When Sc-for-Al substitution at the (10-10) 180° domain wall of wurtzite-structure AlN (zigzag IDB* kept flat while moving past a defect of charge 0, one per 92 Å² of wall, crystal biaxially strained by -2% in the basal plane) is calculated with PBEsol on r2SCAN+rVV10 geometries (remark: not checked against measurements), the migration barrier for the domain-wall step through the defect, easier direction is 3.588 eV, the Eb (wall step through the defect, harder direction) is 3.645 eV, the highest overall energy barrier for domain-wall motion past the defect in the easier direction is 3.632 eV, the ΔE_barrier for the DW to pass the defect, overall, harder direction is 3.649 eV and the DW migration barrier, defect-free, same wall area is 3.561 eV.

We ran LDA on r2SCAN+rVV10 geometries on Cr-for-Ga substitution at the (10-10) 180° domain wall of wurtzite-structure GaN (zigzag inversion domain boundary (IDB*), charge state q = 0, one defect per 99 Å² of wall, planar wall motion) (remark: not checked against measurements; one structure has almost no gap) and found that its migration barrier for the domain-wall step through the defect, easier direction is 3.037 eV, its Eb (wall step through the defect, harder direction) is 3.284 eV, its highest overall energy barrier for domain-wall motion past the defect in the easier direction is 3.744 eV and its ΔE_barrier for the DW to pass the defect, overall, harder direction is 3.751 eV.

We ran LDA on r2SCAN+rVV10 geometries on Hf-site Gd at the (011) head-to-tail 90° domain boundary in ferroelectric Pca21 HfO2 (b↔c twin (a,c,b), q = -1, defect at (0.5, 0.5, 0) of nonpolar parent cell, DW area 74 Å²/defect, O stays in its cation tetrahedron on DW motion) (remark: not checked against measurements; the periodic cell distorts the wall's potential step; the wall slides freely from some places; uncorrected for its images' field, which can attract the wall) and found that its migration barrier for the domain-wall step through the defect, easier direction is 0.015 eV, its Eb (wall step through the defect, harder direction) is 0.171 eV, its highest overall energy barrier for domain-wall motion past the defect in the easier direction is 0.280 eV and its ΔE_barrier for the DW to pass the defect, overall, harder direction is 0.311 eV.

When Zr-for-Hf substitution at the (010)-plane 180° ferroelectric domain wall in o-phase (Pca2_1) HfO2 (with the tetragonal pattern kept and the polar layers in register, at +1% biaxial strain across the polar axis, charge 0, defect at (0, 0, 0) of the non-polar parent's cell, one defect per 53 Å² of wall, wall moving with oxygen staying in its cation tetrahedron) is calculated with r2SCAN on r2SCAN+rVV10 geometries (remark: not checked against measurements), the migration barrier for the domain-wall step through the defect, easier direction is 0.276 eV, the Eb (wall step through the defect, harder direction) is 0.301 eV, the highest overall energy barrier for domain-wall motion past the defect in the easier direction is 0.354 eV, the ΔE_barrier for the DW to pass the defect, overall, harder direction is 0.356 eV and the DW migration barrier, defect-free, same wall area is 0.330 eV.

When tungsten on the niobium sublattice at the 180-degree (11-20) domain wall in R3c-phase LiNbO3 (Y wall, defect charge +1, fractional position (0, 0, 0) in the non-polar parent's rhombohedral cell, areal density one defect per 82 Å²) is calculated with HSE06 on r2SCAN+rVV10 geometries (remark: not checked against measurements; uncorrected for its images' field, which can attract the wall), the migration barrier for the domain-wall step through the defect, easier direction is 0.215 eV, the Eb (wall step through the defect, harder direction) is 0.218 eV, the highest overall energy barrier for domain-wall motion past the defect in the easier direction is 0.225 eV and the ΔE_barrier for the DW to pass the defect, overall, harder direction is 0.229 eV.

We ran LDA on r2SCAN+rVV10 geometries on Sc in place of Hf at the 180° domain wall on (100) in polar orthorhombic (Pca21) Hf0.5Zr0.5O2 (with the tetragonal pattern reversed and the polar layers in register, cations ordered in planes that alternate along c, charge -1, defect at (0, 0, 0) of the non-polar parent's cell, one defect per 51 Å² of wall, wall moving with oxygen crossing the cation plane) (remark: not checked against measurements; uncorrected for its images' field, which can attract the wall) and found that its migration barrier for the domain-wall step through the defect, easier direction is 0.036 eV, its Eb (wall step through the defect, harder direction) is 0.183 eV, its highest overall energy barrier for domain-wall motion past the defect in the easier direction is 0.207 eV and its ΔE_barrier for the DW to pass the defect, overall, harder direction is 0.238 eV.

We ran r2SCAN on r2SCAN+rVV10 geometries on Y-for-Al substitution at the (21-30) 180° domain wall of wurtzite-structure AlN (kinked IDB* (one kink per 2½ cells) advancing by kink motion, +4% biaxial strain in the plane normal to the polar axis, defect charge 0, wall area per defect 83 Å²) (remark: not checked against measurements) and found that its migration barrier for the domain-wall step through the defect, easier direction is 0.503 eV, its Eb (wall step through the defect, harder direction) is 0.520 eV, its highest overall energy barrier for domain-wall motion past the defect in the easier direction is 0.857 eV, its ΔE_barrier for the DW to pass the defect, overall, harder direction is 0.904 eV and its DW migration barrier, defect-free, same wall area is 0.678 eV.

We ran LDA on r2SCAN+rVV10 geometries on In-for-Hf substitution at the (010)-plane 180° ferroelectric domain wall in o-phase (Pca2_1) Hf0.5Zr0.5O2 (X2^- mode changes sign across the DW, polar layers unshifted (locally Pbca), [001] layered cation ordering, q = -1, site (0, 0, 0) in the nonpolar reference cell, 1 defect/53 Å² of DW, DW motion by O shifts across the cation plane) (remark: not checked against measurements; uncorrected for its images' field, which can attract the wall) and found that its migration barrier for the domain-wall step through the defect, easier direction is 0.860 eV, its Eb (wall step through the defect, harder direction) is 0.893 eV, its highest overall energy barrier for domain-wall motion past the defect in the easier direction is 0.871 eV and its ΔE_barrier for the DW to pass the defect, overall, harder direction is 0.893 eV.

When Zr-for-Hf substitution at the (110)-plane 180° ferroelectric domain wall in o-phase (Pca2_1) Hf0.5Zr0.5O2 (with the tetragonal pattern reversed and the polar layers in register, cations ordered in planes that alternate along c, charge 0, defect at (0.5, 0.5, 0) of the non-polar parent's cell, one defect per 74 Å² of wall, wall moving with oxygen crossing the cation plane) is calculated with PBEsol on r2SCAN+rVV10 geometries (remark: not checked against measurements; depends on the cell's width), the migration barrier for the domain-wall step through the defect, easier direction is 0.242 eV, the Eb (wall step through the defect, harder direction) is 0.271 eV, the highest overall energy barrier for domain-wall motion past the defect in the easier direction is 0.278 eV, the ΔE_barrier for the DW to pass the defect, overall, harder direction is 0.279 eV and the DW migration barrier, defect-free, same wall area is 0.256 eV.

When N-for-O substitution at the (100)-plane 180° ferroelectric domain wall in o-phase (Pca2_1) Hf0.5Zr0.5O2 (cations ordered in alternating (001) layers, wall conserving the tetragonal pattern and polar-layer registry, q = -1 defect on a 3-coordinate O site, (0.25, 0.75, 0.25) in the paraelectric parent cell, one per 51 Å² of wall, switching path with O inside its cation tetrahedron throughout) is calculated with r2SCAN on r2SCAN+rVV10 geometries (remark: not checked against measurements; the fixed cell favours places midway through a step; depends on the cell's width; uncorrected for its images' field, which can attract the wall), the migration barrier for the domain-wall step through the defect, easier direction is 0.226 eV, the Eb (wall step through the defect, harder direction) is 0.333 eV, the highest overall energy barrier for domain-wall motion past the defect in the easier direction is 0.365 eV and the ΔE_barrier for the DW to pass the defect, overall, harder direction is 0.402 eV.

We ran r2SCAN+rVV10 on a proton bound to N at the 180° domain wall on (10-10) in wurtzite GaN (the zigzag inversion boundary IDB*, charge +1, one defect per 99 Å² of wall, wall moving held flat) (remark: not checked against measurements; uncorrected for its images' field, which can attract the wall) and found that its migration barrier for the domain-wall step through the defect, easier direction is 2.687 eV, its Eb (wall step through the defect, harder direction) is 3.403 eV, its highest overall energy barrier for domain-wall motion past the defect in the easier direction is 4.088 eV and its ΔE_barrier for the DW to pass the defect, overall, harder direction is 4.148 eV.

We ran LDA on r2SCAN+rVV10 geometries on wurtzite AlN, 180° DW, (10-10) wall plane, V_Al at the wall (zigzag inversion domain boundary (IDB*), charge state q = -3, one defect per 93 Å² of wall, planar wall motion) (remark: not checked against measurements; uncorrected for its images' field, which can attract the wall) and found that its migration barrier for the domain-wall step through the defect, easier direction is 1.500 eV, its Eb (wall step through the defect, harder direction) is 2.488 eV, its highest overall energy barrier for domain-wall motion past the defect in the easier direction is 3.681 eV and its ΔE_barrier for the DW to pass the defect, overall, harder direction is 3.840 eV.

We ran HSE06 on r2SCAN+rVV10 geometries on Be-for-Al substitution at the (10-10) 180° domain wall of wurtzite-structure AlN (zigzag inversion domain boundary (IDB*), charge state q = -1, one defect per 185 Å² of wall, planar wall motion) (remark: not checked against measurements; uncorrected for its images' field, which can attract the wall) and found that its migration barrier for the domain-wall step through the defect, easier direction is 5.352 eV, its Eb (wall step through the defect, harder direction) is 5.546 eV, its highest overall energy barrier for domain-wall motion past the defect in the easier direction is 6.106 eV and its ΔE_barrier for the DW to pass the defect, overall, harder direction is 6.106 eV.

We ran LDA on r2SCAN+rVV10 geometries on Hf-for-Al substitution at the (10-10) 180° domain wall of wurtzite-structure AlN (zigzag IDB* kept flat while moving past a defect of charge +1, one per 94 Å² of wall, crystal biaxially strained by +4% in the basal plane) (remark: not checked against measurements; uncorrected for its images' field, which can attract the wall) and found that its migration barrier for the domain-wall step through the defect, easier direction is 1.564 eV, its Eb (wall step through the defect, harder direction) is 1.645 eV, its highest overall energy barrier for domain-wall motion past the defect in the easier direction is 1.939 eV and its ΔE_barrier for the DW to pass the defect, overall, harder direction is 1.966 eV.

We ran PBEsol on r2SCAN+rVV10 geometries on Ti-for-Al substitution at the (10-10) 180° domain wall of wurtzite-structure AlN (zigzag inversion domain boundary (IDB*), charge state q = +1, one defect per 93 Å² of wall, planar wall motion) (remark: not checked against measurements; uncorrected for its images' field, which can attract the wall) and found that its migration barrier for the domain-wall step through the defect, easier direction is 2.608 eV, its Eb (wall step through the defect, harder direction) is 2.638 eV, its highest overall energy barrier for domain-wall motion past the defect in the easier direction is 2.939 eV and its ΔE_barrier for the DW to pass the defect, overall, harder direction is 2.983 eV.

We ran r2SCAN+rVV10 on Ta-for-Hf substitution at the (010)-plane 180° ferroelectric domain wall in o-phase (Pca2_1) HfO2 (tetragonal order retained and polar layers in registry across the DW, defect charge +1, site (0, 0, 0) of the nonpolar reference cell, 1 defect/53 Å² of DW, DW propagation by intra-tetrahedral O displacement) (remark: not checked against measurements; uncorrected for its images' field, which can attract the wall) and found that its migration barrier for the domain-wall step through the defect, easier direction is 0.414 eV, its Eb (wall step through the defect, harder direction) is 0.452 eV, its highest overall energy barrier for domain-wall motion past the defect in the easier direction is 0.473 eV and its ΔE_barrier for the DW to pass the defect, overall, harder direction is 0.474 eV.